When cubic Ir3Fe(1 1 1) in Pm-3m (8.7 Å slab) is calculated with DFT (PBE) (remark: doubtful: it includes the strain energy of another functional's geometry), the surface formation energy is 2.30 J/m^2.

We ran Stillinger-Weber (force field) on GaN(10-10) (11.2 Å slab) and found that its surface formation energy is 2.09 J/m^2.

We ran rigid-ion Morse (force field) on the (100) surface of Mg3Zn2O5 in C2/m (8.7 Å film) and found that its surface formation energy is 2.78 J/m^2.

When hexagonal CuBi(11-20) in P6_3/mmc (6.6 Å slab) is calculated with MACE-MPA-0 (machine-learned potential), the surface formation energy is 0.53 J/m^2.

When orthorhombic AlTi2Si3(0 1 0) in Amm2 (5.4 Å slab) is calculated with DFT (PBE) (remark: doubtful: it includes the strain energy of another functional's geometry), the surface formation energy is 2.16 J/m^2.

When AlB2-type Ga2Dy(11-20) (4.3 Å slab) is calculated with SevenNet-0 (machine-learned potential), the surface formation energy is 1.05 J/m^2.

We ran DFT-LDA on hexagonal Ag2O(11-20) (7.7 Å slab) (remark: doubtful: it includes the strain energy of another functional's geometry) and found that its surface formation energy is 1.29 J/m^2.

We ran MACE-MPA-0 (machine-learned potential) on rhombohedral MgGaInO4(11-20) in R3m (5.0 Å slab) and found that its surface formation energy is 1.11 J/m^2.

We ran PBE+D3 on the (11-20) surface of CdInAlO4 in R3m (6.7 Å film) (remark: doubtful: it includes the strain energy of another functional's geometry) and found that its surface formation energy is 1.12 J/m^2.

We ran DFT (PBEsol) on rhombohedral AlScO3(11-20) in R3c (10.1 Å slab) and found that its surface formation energy is 1.61 J/m^2.

We ran MEAM (force field) on cubic AlN(1 1 0) in F-43m (7.8 Å slab) and found that its surface formation energy is 1.80 J/m^2.

We ran DFT (PBEsol) on tetragonal AlCo2Ta(1 1 0) in P4/mmm (5.9 Å slab) and found that its surface formation energy is 2.53 J/m^2.